First-principles data

## the gas-phase dissociation IrCp(PF3) → IrCp + PF3
PBE0-D3(BJ)//ωB97X-D3(BJ) results
remark: not checked against measurements; a ground state's spin is unsure
bond dissociation energy at 0 K: 2.95 eV

## gas-phase POF₂ fragmenting into POF and atomic fluorine
CCSD(T)//ωB97X-D3(BJ) results
remark: not checked against measurements
bond dissociation energy at 0 K: 3.16 eV

## gas-phase dissociation SiH3(NEt2) → SiH2(NEt2) + H
ωB97M-V//ωB97X-D3(BJ) results
remark: not checked against measurements
bond dissociation energy at 0 K: 3.79 eV

## the gas-phase dissociation Re(O)H → ReO + H
B2GP-PLYP-D3(BJ)//ωB97X-D3(BJ) results
remark: not checked against measurements; a ground state's spin is unsure; lacks the spin-orbit correction
bond dissociation energy at 0 K: 3.10 eV

## the gas-phase dissociation Ti(O)H2 → TiH2 + O
ωB97M-V//ωB97X-D3(BJ) results
remark: not checked against measurements; unsure, as CCSD(T) disagrees
bond dissociation energy at 0 K: 6.72 eV

## gas-phase dissociation Te(vinyl) → Te + C2H3
B2GP-PLYP-D3(BJ)//ωB97X-D3(BJ) results
remark: not checked against measurements
bond dissociation energy at 0 K: 2.64 eV

## gas-phase dissociation AlMe(OMe)2 → Al(OMe)2 + CH3
B2GP-PLYP-D3(BJ)//ωB97X-D3(BJ) results
remark: not checked against measurements
bond dissociation energy at 0 K: 3.51 eV

## gas-phase dissociation Sn(SiMe3)Cl3 → SnCl3 + SiMe3
B2GP-PLYP-D3(BJ)//ωB97X-D3(BJ) results
remark: not checked against measurements
bond dissociation energy at 0 K: 3.19 eV